First-principles data

Au2In2Sb (P-3m1, trigonal), -1.5% uniaxial strain along [11-20] / GGA-PBEsol (remark: without LO-TO splitting) / highest phonon wavenumber at q = 0 (without LO–TO splitting) 139 1/cm
matlockite-type BaFCl, +1.2% shear strain between [001] and [110] / HSE12s (remark: without LO-TO splitting) / highest phonon wavenumber at q = 0 (without LO–TO splitting) 284 1/cm
Mg6AlGe (P4/mmm, tetragonal) / OFR2 / formation enthalpy -0.04 eV/atom
Be2Si2PBi3 (C2, monoclinic) / PET-OMat-S (machine-learned potential) (remark: without LO-TO splitting) / highest phonon wavenumber at q = 0 (without LO–TO splitting) 551 1/cm
In4Te3N (Pm-3m, cubic) / GGA-PBEsol / formation enthalpy 0.29 eV/atom
CsMg4As3 (P4/mmm, tetragonal) / rSCAN / theoretical E_gap 1.55 eV
Ca4Cu4Sb3As (I4mm, tetragonal) / LDA / theoretical E_gap 0.00 eV
ordered Mg0.75Zn0.25O (P4/mmm, tetragonal), -3% uniaxial strain along [100] / B1WC / theoretical E_gap 4.19 eV